crystal; space group; system; method; remark; result
CoNbHfGe2; C2/m; +2% biaxial strain in the (001) plane; MACE-MPA-0 (machine-learned potential); -; "energy relative to the unstrained cell 6.120 meV/atom; mean in-plane stress, positive in tension 2.481 GPa"
Al3GaInSb5; R3m; +1.5% biaxial strain in the (0001) plane; r2SCAN; -; "energy relative to the unstrained cell 4.824 meV/atom; mean in-plane stress, positive in tension 1.654 GPa"
layered perovskite Ti2Ca3O7; -; -0.75% biaxial strain in the (001) plane; PBEsol; -; "energy relative to the unstrained cell 1.176 meV/atom; mean in-plane stress, positive in tension -2.069 GPa"
indium monophosphide (InP); -; +6.75% shear strain between [001] and [110]; GFN1-xTB (tight binding); -; "energy relative to the unstrained cell 12.74 meV/atom; shear stress 2.292 GPa"
ordered W0.75Mo0.25O3; I4mm; +1.2% uniaxial strain along [100]; PET-OMAD-S (machine-learned potential); -; "energy relative to the unstrained cell 2.797 meV/atom; uniaxial stress, positive in tension 5.410 GPa"
In4Cu4Se7S; Imm2; -3.6% uniaxial strain along [010]; SG4; -; "energy relative to the unstrained cell 6.458 meV/atom; uniaxial stress, positive in tension -2.393 GPa"
PbRhSc3Y3Si; P-6; -3.6% biaxial strain in the (0001) plane; vdW-DF3-opt2; -; "energy relative to the unstrained cell 19.84 meV/atom; mean in-plane stress, positive in tension -3.660 GPa"
Hg3MgS4; Amm2; +2.4% shear strain between [001] and [010]; r2SCAN; -; "energy relative to the unstrained cell 1.081 meV/atom; shear stress 0.572 GPa"
L12 Ni3Pt; -; +3.6% shear strain between [110] and [001]; MEAM (force field); -; "energy relative to the unstrained cell 5.511 meV/atom; shear stress 4.104 GPa"
B20 CoGe; P213; -3.6% biaxial strain in the (001) plane, other dimensions held; PBEsol; -; "energy relative to the unstrained cell 49.12 meV/atom; mean in-plane stress, positive in tension -19.96 GPa"
LaAgSeSO8; P3m1; +2.4% biaxial strain in the (0001) plane, other dimensions held; r2SCAN; -; "energy relative to the unstrained cell 6.490 meV/atom; mean in-plane stress, positive in tension 2.978 GPa"
TiHf2SiO8; Cmm2; -3% biaxial strain in the (001) plane; SevenNet-0 (machine-learned potential); -; "energy relative to the unstrained cell 22.15 meV/atom; mean in-plane stress, positive in tension -11.12 GPa"
Zn4CdS2Se3; Imm2; -3% biaxial strain in the (100) plane; PET-OMat-S (machine-learned potential); -; "energy relative to the unstrained cell 14.62 meV/atom; mean in-plane stress, positive in tension -3.368 GPa"
PbZrBaO5; C2/c; +1% biaxial strain in the (100) plane, other dimensions held; r2SCAN; -; "energy relative to the unstrained cell 1.971 meV/atom; mean in-plane stress, positive in tension 2.210 GPa"
WMoRuCo5; C2; -0.8% uniaxial strain along [010]; PET-OMat-S (machine-learned potential); -; "energy relative to the unstrained cell 0.960 meV/atom; uniaxial stress, positive in tension -3.081 GPa"
GaHgBr4; P-1; +4.5% biaxial strain in the (001) plane; r2SCAN+D3(BJ); -; "energy relative to the unstrained cell 6.147 meV/atom; mean in-plane stress, positive in tension 0.626 GPa"
CuAg3S2; I4_1/a; -0.8% biaxial strain in the (001) plane; SevenNet-0 (machine-learned potential); -; "energy relative to the unstrained cell 0.292 meV/atom; mean in-plane stress, positive in tension -0.279 GPa"
Al2NiSc; Cmcm; +3.6% uniaxial strain along [100]; PET-OMAD-S (machine-learned potential); -; "energy relative to the unstrained cell 6.365 meV/atom; uniaxial stress, positive in tension 4.042 GPa"
ordered Sn0.5Ge0.5Se; C2/m; +2% uniaxial strain along [0001]; PBEsol; -; "energy relative to the unstrained cell 1.956 meV/atom; uniaxial stress, positive in tension 1.356 GPa"
ZnHg3S2Te2; P3m1; -2.4% biaxial strain in the (0001) plane; r2SCAN; -; "energy relative to the unstrained cell 9.211 meV/atom; mean in-plane stress, positive in tension -2.136 GPa"
SrSb4O6Br2; I4/mmm; +0.75% biaxial strain in the (001) plane; r2SCAN+D3(BJ); -; "energy relative to the unstrained cell 1.207 meV/atom; mean in-plane stress, positive in tension 1.445 GPa"
AlB2-type CrB2; P6/mmm; -1% biaxial strain in the (0001) plane; HSEsol; doubtful; "energy relative to the unstrained cell 3.701 meV/atom; mean in-plane stress, positive in tension -7.892 GPa"
Cu7Sn3; C2/m; +1.5% uniaxial strain along [001]; PBEsol; doubtful: the k-mesh, or the interpolation on it, may be too coarse; "energy relative to the unstrained cell 0.362 meV/atom; uniaxial stress, positive in tension 0.238 GPa"
magnesium aluminium oxide (MgAl2O4); R3m; -3.6% uniaxial strain along [11-20], other dimensions held; PBEsol; -; "energy relative to the unstrained cell 14.35 meV/atom; uniaxial stress, positive in tension -13.84 GPa"